With DFT-r2SCAN, we obtain for CaLa2Au8 (C2/m) a formation energy per atom of -0.74 eV/atom.
With DFT-r2SCAN, we obtain for LaGa4 (Imma) a N_5d(EF) of La in states/(eV·La atom) of 0.42, a N_4f(EF) of La in states/(eV·La atom) of 0.16, a N_4s(EF) of Ga in states/(eV·Ga atom) of 0.091 and a N_4p(EF) of Ga in states/(eV·Ga atom) of 0.27.